Computed values

aqueous Sc-O scission with F⁻ as the etching species (Sc(OH)₂(H₂O)-OSc(OH)₂(H₂O) cluster for Sc₂O₃), 3 addl. explicit H2O, 1 M etchant, alt. path (not lowest found), ligand association at the metal first | PBE0-D3(BJ)/SMD//B3LYP-D4 (remark: this method missed its lab check; the metal has fewer neighbors than in many solids, so may react far more easily than its film; the metal may hold too few waters; ωB97M-V's barriers on metals are below measured ones; forms with a further bridge, which can be much lower, were left out) | overall free-energy barrier ΔG‡ (25 °C, largest climb from the reactants or any earlier minimum): 43.7 kJ/mol
aqueous cleavage of the Si-O bond of Si(OH)2-O in the ring Si(OH)2O(SiH2O)4 (a cluster model of SiO2) by water (helped by H3PO4), microsolvated by 3 additional waters, etchant at 1 mol L⁻¹, second alternative to the lowest-energy path found, associative mechanism | r²SCAN-D4/SMD//B3LYP-D4 (remark: this method missed its lab check) | overall free-energy barrier ΔG‡ (25 °C, largest climb from the reactants or any earlier minimum): 85.1 kJ/mol
Si–Ge bond cleavage in Si(GeH₃)₂(OH)-GeH₃ (a cluster model of SiGe) by HF in aqueous solution, 3 additional explicit water molecules, 1 M etchant, associative mechanism | ωB97M-V/SMD//B3LYP-D4 (remark: this method missed its lab check; ωB97M-V's barriers for Ge and SiGe are far above those from measured etch rates) | overall free-energy barrier ΔG‡ (25 °C, largest climb from the reactants or any earlier minimum): 71.9 kJ/mol | decadic logarithm of the Eyring–Polanyi rate per bond in s⁻¹ at 25 °C with etchant at 1 mol dm⁻³: 0.2 | log k2 (Eyring, per bond, k2 in M⁻¹ s⁻¹, 25 °C, infinite dilution): 0.2
oxidation of the Si–Ge bond in the SiGe cluster model Si(GeH₃)F₂-GeH₃ by HO₂⁻ in water, 3 addl. explicit H2O, 1 M etchant, alt. path (not lowest found), stepwise oxidation | ωB97M-V/C-PCM//B3LYP-D4 (remark: this method missed its lab check; rough, as a constrained structure stands in for a saddle; ωB97M-V's barriers for Ge and SiGe are far above those from measured etch rates) | overall free-energy barrier ΔG‡ (25 °C, largest climb from the reactants or any earlier minimum): 66.7 kJ/mol
aqueous cleavage of the Si-N bond of SiH-NH at a corner of the cage Si4(NH)6, whose other corners bear H (a cluster model of silicon nitride) by acid hydrolysis with H3O⁺, 3 additional explicit water molecules, 1 M etchant, associative mechanism | LC-ωPBE-D3(BJ)/SMD//B3LYP-D4 (remark: this method missed its lab check; rough, as its top isn't a saddle; ωB97M-V's Si-N barriers are far below those from measured etch rates) | overall free-energy barrier ΔG‡ (25 °C, largest climb from the reactants or any earlier minimum): 6.7 kJ/mol | decadic logarithm of the Eyring–Polanyi rate per bond in s⁻¹ at 25 °C with etchant at 1 mol dm⁻³: 11.6
aqueous-phase reaction of HF with SiH₃–OSiH₃ (hydrogen silsesquioxane cluster model) that breaks the Si–O bond, 3 additional explicit water molecules, 1 M etchant, associative mechanism | ωB97M-V/SMD//B3LYP-D4 (remark: this method missed its lab check) | overall free-energy barrier ΔG‡ (25 °C, largest climb from the reactants or any earlier minimum): 52.5 kJ/mol | decadic logarithm of the Eyring–Polanyi rate per bond in s⁻¹ at 25 °C with etchant at 1 mol dm⁻³: 3.6 | log k2 (Eyring, per bond, k2 in M⁻¹ s⁻¹, 25 °C, infinite dilution): 3.6
the aqueous cleavage of the Si-O bond of Si(OSiH3)3-OSiH3 (a cluster model of SiO2) by water, 3 further explicit waters, in pure water, associative path | PBE0-D3(BJ)/SMD//B3LYP-D4 (remark: this method missed its lab check) | overall free-energy barrier ΔG‡ (25 °C, largest climb from the reactants or any earlier minimum): 87.2 kJ/mol | decadic logarithm of the Eyring–Polanyi rate per bond in s⁻¹ at 25 °C in neat water: -2.5
breaking of the Si–C bond in Si(CH₂SiH₃)F₂-CH₂SiH₃ (model cluster for SiC or SiCO) by aqueous HF, 3 additional explicit water molecules, 1 M etchant, associative mechanism | LC-ωPBE-D3(BJ)/SMD//B3LYP-D4 (remark: this method missed its lab check) | overall free-energy barrier ΔG‡ (25 °C, largest climb from the reactants or any earlier minimum): 158.2 kJ/mol | decadic logarithm of the Eyring–Polanyi rate per bond in s⁻¹ at 25 °C with etchant at 1 mol dm⁻³: -14.9
NH₃-mediated Si–O bond hydrolysis in Si(OSiH₃)F₂–OSiH₃ (SiO₂ cluster model) in water, explicit solvation by 3 further H2O, 1 mol dm⁻³ etchant, associative mechanism as an alternative to the lowest route found | r²SCAN-D4/SMD//B3LYP-D4 (remark: this method missed its lab check) | overall free-energy barrier ΔG‡ (25 °C, largest climb from the reactants or any earlier minimum): 56.0 kJ/mol
Si–C bond scission in Si(OH)F₂-CH₃, a molecular model of low-k organosilicate glass, via acidic hydrolysis with H₃O⁺ in water, explicit solvation by 3 further H2O, 1 mol dm⁻³ etchant, associative mechanism as an alternative to the lowest route found | PBE0-D3(BJ)/SMD//B3LYP-D4 (remark: this method missed its lab check; probably too high, as the hydronium must stay beside the bond) | overall free-energy barrier ΔG‡ (25 °C, largest climb from the reactants or any earlier minimum): 187.3 kJ/mol
H₃O⁺-assisted cleavage of the Si–O bond by HF in water for the Si(OH)₃-OSiH₃ cluster model of SiO₂, associative reaction path, 1 M etchant as a preformed complex, 3 added explicit waters | ωB97M-V/SMD//B3LYP-D4 (remark: this method missed its lab check) | overall free-energy barrier ΔG‡ (25 °C, largest climb from the reactants or any earlier minimum): 62.5 kJ/mol | per-bond log10 TST rate (rate in s⁻¹) for 1 M preassociated etchant at T = 25 °C: 1.8
wet-etch reaction in which aqueous HF₂⁻ breaks the Ge-Ge bond of germanium modeled as a Ge(GeH₃)₂F-GeH₃ cluster, 1 M etchant, 3 more waters treated explicitly, direct channel with no intermediate adduct, distinct from the lowest-lying path found | ωB97M-V/SMD//B3LYP-D4 (remark: this method missed its lab check; ωB97M-V's barriers for Ge and SiGe are far above those from measured etch rates) | overall free-energy barrier ΔG‡ (25 °C, largest climb from the reactants or any earlier minimum): 134.9 kJ/mol